Computed values

YNiPb in Pnma, orthorhombic by DFT (r2SCAN) => C44 38.3 GPa, C55 47.5 GPa, C66 44.2 GPa
ZrTa4S8 in P63/mmc, hexagonal by DFT (r2SCAN) => C11 219 GPa, C12 63.6 GPa, C13 50.0 GPa, C33 147 GPa, C44 55.2 GPa